Simulation summary

Compound & Symmetry & System & Functional & Remark & Result \\
\hline
gas-phase dissociative electron attachment e⁻ + SiCl2(NEt2) → SiCl(NEt2)⁻ + Cl & - & - & B2GP-PLYP-D3(BJ)//ωB97X-D3(BJ) & not checked against measurements & minimum energy thermochemically required for the reaction at 0 K 2.52 eV \\
amorphous In-Zn oxide (In:Zn = 5:1) & - & O atom (neighbours In at 2.05 Å (which has 5 O), In at 2.11 Å (6 O), In at 2.12 Å (6 O)), defect-free, quenched sample 1 & r2SCAN ΔSCF & not checked against measurements; a learned potential made the glass & core-electron binding energy shift ΔCEBE of O 1s from the O mean in the defect-free film -0.09 eV \\
Cl-covered Si(001)-2×1 & - & reaction SiCl2(g) + Cl* → SiCl3* (insertion in a surface bond) at a surface Ge atom next to Si, 2.36 nm² cell & transition-state theory on ωB97M-V//r2SCAN+rVV10 & not checked against measurements & log10(rate/s⁻¹) per free site from the gas at 1 Torr, 400 °C 0.1; log10(rate/s⁻¹) per free site from the gas at 1 Torr, 600 °C 0.4; log10(rate/s⁻¹) per free site from the gas at 1 Torr, 800 °C 0.7; log10(rate/s⁻¹) per free site from the gas at 1 Torr, 1000 °C 0.9; log10 of the rate constant in s⁻¹ from the adsorbed state at 400 °C 8.8; log10 of the rate constant in s⁻¹ from the adsorbed state at 600 °C 9.5 \\
t-ZrO$_2$ (001) slab in vacuum (P42/nmc, 8 cation layers) & - & Miller indices referred to a 3.6 × 3.6 × 5.2 Å cell, clean surface & one-shot HSE06 on r2SCAN+rVV10 orbitals and geometries & not checked against measurements; the k-mesh can miss a band edge & IP (average of both sides) 8.37 eV; average electron affinity (EA) of the top and bottom surfaces 3.24 eV; computed bandgap (counting any surface states) 5.13 eV \\
a-In–Ga–Zn–O with cation ratio In:Ga:Zn = 4:2:3 & - & O atom (neighbours Zn at 1.93 Å (which has 4 O), Zn at 2.06 Å (4 O), Zn at 2.07 Å (4 O), In at 2.18 Å (5 O); 2.58 Å from the defect) at an O vacancy (charge +2; the missing O was bonded to 2 In and 2 Zn; nearest metals In at 2.2 Å, Zn at 2.3 Å, Zn at 2.4 Å, In at 2.5 Å and In at 3.4 Å) & LAK on r2SCAN geometries & such values missed their lab check; a learned potential made the glass & ¹⁷O C_Q 2.87 MHz; EFG tensor asymmetry 0.40 \\
non-crystalline Zr$_2$Al$_2$O$_7$ & - & reaction Al-O + NH3 → Al-NH2 + H-O of one molecule with one Al-O bond, minimum from a search over such bonds & rev-vdW-DF2 on r2SCAN+rVV10 geometries & the same calculation in r2SCAN+rVV10 missed its lab check on reaction energies; a learned potential made the glass; the search is unsure in glasses with a metal; the attacked bond doesn't fully break & net reaction energy E$_{rxn}$ (reference: molecule in vacuum and empty glass matrix, negative values favorable) 0.40 eV \\
α-quartz SiO2(0001) with 9.7 geminal silanols per nm² & - & C atom (in CH2; bonded to 2 H, and to O and Si of the surface) of reacted CH2 (turned into CH3O (with OH from the slab, on Si)), coverage 0.70 per nm² & HSE06 ΔSCF on r2SCAN+rVV10 geometries & not checked against measurements; other products may be lower & C 1s core-level shift with respect to C bound to 4 H atoms in gaseous CH$_4$ 0.90 eV \\
gas-phase ion-pair formation e⁻ + Ta(NEtMe)2 → Ta(NEtMe)⁻ + NEtMe⁺ (rearranged) + e⁻ & - & - & PBE0-D3(BJ)//ωB97X-D3(BJ) & not checked against measurements & minimum energy thermochemically required for the reaction at 0 K 8.90 eV \\
amorphous HfO$_2$ surface bearing 6.7 OH groups per nm² & - & reaction C4H9S* + H* → BuSH at a full inhibitor layer of butanethiol (bound by BuSH + OH* → C4H9S* + H2O; 3.3 per nm²), 1.19 nm² supercell & transition-state theory on HSE06-D3(BJ)//r2SCAN+rVV10 & r2SCAN+rVV10 missed its lab check on layers' densities and losses; one patch of a glass that a learned potential made & log10 of the net rate per site in s⁻¹ at 150 °C, ignoring competing reactions -11.1; log10 of the net rate per site in s⁻¹ at 250 °C, ignoring competing reactions -5.5; log10 of the net rate per site in s⁻¹ at 350 °C, ignoring competing reactions -1.8; log10 of the net rate per site in s⁻¹ at 450 °C, ignoring competing reactions 0.9 \\
Si-O hydrolysis step in acidic wet etching of SiO$_2$ (modeled by the SiF$_3$-OSi(OH)F$_2$ cluster) with aqueous H$_3$O⁺ & - & 3 additional explicit water molecules, 1 M etchant, associative mechanism, second alternative to the lowest pathway found & LC-ωPBE-D3(BJ)/SMD//B3LYP-D4 & this method missed its lab check; probably too high, as the hydronium must stay beside the bond & activation free energy at 25 °C (largest rise from the reactants or any earlier minimum) 78.1 kJ mol⁻¹ \\
an O vacancy holding one H in amorphous In-Ga oxide (In:Ga = 2:1) & - & mean over sites & HSE & a learned potential made the glass; not checked against measurements; the RPA puts such levels lower in energy; leaves out sites that trap nothing, so probably too deep for the whole film; some of its traps are shallow in r2SCAN, and may ionise in a larger cell & E$_{CBM}$ - E(+/-) -1.06 eV; energy separation E$_C$ − E$_T$ for the +1/-1 transition, each charge state having made any downhill hop -1.18 eV \\
β-Si3N4 & P63/m & Ge on Si's site next to a vacancy of N, on the N site with 3 Si neighbours at a mean 1.74 Å, net spin 1 μB at charge -2 and 0 μB at charge -3, in a metastable form at charge -2 & HISS & it has rearranged away from the named sites & configuration-coordinate difference ΔQ between the q = -2 and q = -3 equilibrium geometries 2.76 amu^½ Å; largest atomic displacement between the -2 and -3 charge states 0.28 Å \\
amorphous InGaZnO$_4$ (a-InGaZnO$_4$) & - & Zn atom (bonded to 4 O at 1.92 to 2.08 Å), quenched, defect-free, sample ID 3 & r²SCAN & such values missed their lab check; a learned potential made the glass & ⁶⁷Zn C_Q 24.6 MHz; EFG tensor asymmetry 0.33 \\
loss of one H atom from adsorbed CH$_3$CH to the surface, forming CH$_2$CH* and H*, on Si-terminated TaSi$_2$(10$\bar{1}$2) & - & - & rev-vdW-DF2 & - & length of the breaking C-H bond in the transition state 1.58 Å; magnitude of the imaginary frequency at the transition state in the rigid-slab approximation 753 1/cm; net atomic Bader charges summed over the adsorbate in the transition state -1.14 e; ZPE correction to the forward barrier -0.12 eV \\
clean Si(111)-2×2 with adatoms & - & band of the scissor of SiH2 bonded to Cl and Si (one mode per cell) at the reacting site after the step SiH2Cl2(g) → SiH2Cl* + Cl* (at an adatom and the nearest rest atom (bare Si and bare Si)), cell area 1.5 nm² & r2SCAN+rVV10 & not checked against measurements; this method's intensities are noisy on Si and Ge, and weak ones by twofold or more; the product may have lower forms & absolute IR intensity A per cell (E-field perpendicular to the surface) 9.6 km/mol \\
tetragonal MoSi$_2$ & I4/mmm & C11b structure, (001)[110] shear, all other stress components relaxed & r²SCAN & - & Si–Si distance for the most elongated Si–Si neighbor pair under 17.5% shear strain 2.921 Å; Si–Si distance for the most elongated Si–Si neighbor pair under 21% shear strain 2.992 Å; Si–Si distance for the most elongated Si–Si neighbor pair under 24.5% shear strain 3.096 Å; Si–Si distance for the most elongated Si–Si neighbor pair under 26.2% shear strain 3.158 Å; Si–Si distance for the most elongated Si–Si neighbor pair under 28% shear strain 3.306 Å \\
amorphous In-Zn mixed oxide with a molar In-to-Zn ratio of 1:1 & - & O atom (bonded to 4 In; 2.57 Å from the defect) at an O vacancy holding two H (charge 0; as two H on metals; the missing O was bonded to 4 In; nearest metals In at 2.1 Å, In at 2.1 Å, In at 2.3 Å, In at 2.5 Å and In at 3.5 Å) & LAK on r2SCAN geometries & such values missed their lab check; a learned potential made the glass; includes a lasting rearrangement of the glass & ¹⁷O C_Q 1.32 MHz \\
gas-phase abstraction reaction of H atoms with TiF$_4$ to give TiF$_3$ and HF & - & - & PW6B95-D3(BJ)//ωB97X-D3(BJ) & the same calculation in ωB97M-V missed its lab check on activation energies & activation enthalpy at 298 K relative to the separated reactants on the doublet surface 73.8 kJ mol⁻¹ \\
amorphous Ga-Zn oxide (Ga:Zn = 1:5) & - & Zn atom (neighbours O at 1.83, 1.91 and 2.09 Å; nearest metal Ga at 2.79 Å; 1.91 Å from the defect) at an O vacancy (charge +1; the missing O was bonded to 1 Ga and 3 Zn; nearest metals Ga at 1.7 Å, Zn at 1.9 Å, Zn at 2.5 Å, Zn at 2.7 Å and Ga at 3.2 Å) & r²SCAN & a learned potential made the glass; this form is never the stable one in HSE06 & s-like net spin within the atom's PAW radius 0.007 electrons; p-orbital spin population in the atom's PAW sphere 0.025 electrons; d contribution to the atomic spin moment inside the PAW sphere 0.022 electrons \\
bare Ni(111) surface & - & ordered monolayer of the thiol C2H6S (R-SH → RS* + ½ H2, R = ethyl), 1-molecule cell, 3.85 molecules/nm² & optB88-vdW on rev-vdW-DF2 geometries & this kind of calculation missed its lab check; such changes were mostly too negative; noisy by about 0.05 eV & Φ$_{coated}$ − Φ$_{uncoated}$ -1.91 eV \\
Mo & - & vacancy-mediated indium diffusion on the molybdenum sublattice, path: the lowest for long-range travel & r²SCAN & the same calculation in PBEsol missed its lab check & migration volume ΔV$_m$ = ∂E$_m$/∂P 0.4 Å³; biaxial strain sensitivity of the activation energy for migration, (110) plane, tension positive, signed minimum over orientations -60 meV/%; highest slope of migration energy vs. tensile biaxial strain in the (110) plane among hop orientations 60 meV/%; smallest signed change in migration barrier per unit tensile strain over all orientations, uniaxial stress along [100] -8 meV/%; highest change in migration barrier per unit tensile strain over all orientations, uniaxial stress along [100] 6 meV/% \\
cubic Mo$_3$Al & Pm$\bar{3}$n & nickel atom occupying an aluminum lattice site & r²SCAN & - & defect relaxation volume (216-site supercell) -3.0 Å³; shortest defect–Mo distance 2.73 Å; Bader net charge of the nickel atom forming the defect -0.57 e \\
Ir(cyclo[CH2CHCHCHCHCH])(MeCp) adsorbed on Ir(211) & - & - & optB88-vdW//rev-vdW-DF2 & the same calculation in rev-vdW-DF2 missed its lab check; a pose with a barely broken bond is lower; some starts fell apart, so it may be short-lived & formation energy relative to Ir(s), CH$_4$(g) and H$_2$(g) 8.35 eV \\
the gas-phase reaction PBr3 + NH3 → PBr2(NH2) + HBr & - & - & r2SCAN-D4//PBE0-D3(BJ) & not checked against measurements; the barrier from the reactants' complex may be much higher & enthalpy of activation at 298 K (one step, relative to separated reactants) 17.5 kJ mol⁻¹ \\
CH2F2 adsorbed on bare C54-TiSi2(001) & - & coverage 0.64 per nm², intact & r2SCAN+rVV10 & the thin slab distorts; the surface is metastable, as it has a lower form & deformation energy of the surface 0.03 eV; molecular deformation energy on adsorption 0.05 eV; interaction energy of the deformed adsorbate and surface -0.70 eV; nonlocal dispersion component of E$_{ads}$ -0.16 eV; ΔZPE of adsorption 0.02 eV; ω$_{max}$ of the adsorbate (harmonic) 3147 1/cm \\
bare W(110) & - & reaction [C2H5O]* + HfCp2Me2 → Me* + [C2H5O]Hf(C5H5)2Me (HfCp2Me2 = bis(cyclopentadienyl)dimethylhafnium) at a full inhibitor layer of ethanol (bound by EtOH → C2H5O* + ½ H2; 6.7 per nm²), 1.48 nm² cell & r2SCAN+rVV10 & an inhibitor lifts off the surface, over an unknown barrier; includes a rearrangement of the surface & Hf–O distance between the reacting atoms in the transition state 2.07 Å; Hf–C distance between the reacting atoms in the transition state 2.75 Å; C–W distance between the reacting atoms in the transition state 3.07 Å \\
surface reaction BHN(C(CH$_3$)(NCH(CH$_3$)$_2$))(CH(CH$_3$)$_2$)(ads) → iPr-amd(ads) + BH(ads) on Cu(111) & - & iPr-amd: N,N'-diisopropylacetamidinate & harmonic transition-state theory on optB88-vdW//rev-vdW-DF2 & the same calculation in rev-vdW-DF2 missed its lab check on barriers & 200 °C forward rate constant, log10(k/s⁻¹) -0.7; 300 °C forward rate constant, log10(k/s⁻¹) 1.6; 400 °C forward rate constant, log10(k/s⁻¹) 3.3; log10 of the reverse rate constant in s⁻¹ at 300 °C, per site at unit coverages 9.0 \\
TiSi2-type TiGe$_2$ & - & (011) surface on top, [100] current flow, single-crystal, purely diffuse surfaces, axes labelled a shortest, c longest & r2SCAN + a Boltzmann size-effect model & not checked against measurements; its bulk resistivity comes from a calculation that missed its lab check & 295 K resistivity of a square nanowire, 5 nm × 5 nm cross-section 37.3 micro-ohm cm; 295 K resistivity of a square nanowire, 10 nm × 10 nm cross-section 25.1 micro-ohm cm; 295 K resistivity of a square nanowire, 20 nm × 20 nm cross-section 18.9 micro-ohm cm \\
amorphous In-Ga mixed oxide with a molar In-to-Ga ratio of 3:1 & - & O atom (neighbours In at 2.07 Å (which has 6 O), In at 2.10 Å (6 O), In at 2.10 Å (5 O); 2.62 Å from the defect) at interstitial H (charge -1; as H on metal; nearest metals In at 1.8 Å, In at 2.1 Å, In at 3.1 Å, In at 3.5 Å and In at 3.7 Å) & LAK ΔSCF on r2SCAN geometries & not checked against measurements; a learned potential made the glass; usually not the lowest form at this charge; without the cell's charged background, about 0.2 eV higher per unit of positive charge & core-electron binding energy shift ΔCEBE of O 1s from the O mean in the defect-free film -0.77 eV \\
amorphous Si$_2$N$_2$O surface terminated with 1.7 NH$_2$, 3.4 OH and 3.4 NH groups per nm² & - & reaction O-H* + MoOCl4 → O-MoOCl3* + HCl, 1.18 nm² supercell & HSE06-D3(BJ)//r2SCAN+rVV10 & r2SCAN+rVV10 missed its lab check on barriers; its edge-sharing tetrahedra may be unusually reactive; one patch of a glass that a learned potential made; the slab has a lower form & energy barrier with respect to the adsorbed state 0.49 eV; saddle-point energy relative to the isolated reactants -0.76 eV \\
gaseous Mo(CO)5(PMe3)⁺ & - & doublet, cation of: pentacarbonyl(trimethylphosphine)molybdenum & ωB97X-D3(BJ) & - & min. Mo-C distance (centre to ligand) 2.092 Å; center-to-ligand d$_{max}$(Mo–C) 2.114 Å; interatomic distance d(Mo-P) 2.509 Å; smallest C–Mo–C valence angle 84 °; largest ∠C–Mo–C 177 °; θ$_{min}$(C–Mo–P) 87 ° \\
gas-phase reaction Hf(OMe)4(py) → Hf(OMe)4 + pyridine & - & py: pyridine & ωB97M-V//PBE0-D3(BJ) & not checked against measurements & bond dissociation enthalpy, ΔH_298 66.7 kJ mol⁻¹; ΔG$_r$ at 298 K and 1 bar 18 kJ mol⁻¹; ΔG$_r$ at 500 K and 1 bar -16 kJ mol⁻¹; ΔG$_r$ at 700 K and 1 bar -49 kJ mol⁻¹ \\